Simulation summary

Crystal; Symmetry; Case; Functional; Electronic DOS in a window of about ±0.4 eV centered on the Fermi energy [states/eV per atom]
GaPt3La2Si4; #115; -; HSE06; 0.266
La2AsSe; #123; Se_i[0], 32 atoms per supercell; r²SCAN; 0.344
Pt2Pd9Cu; P4/mmm; Cd substituting for Pd (site 4 of 4), 5.56% Cd; vdW-DF3-opt2; 1.373
Cu2Nb; #194; -; PBEsol; 1.084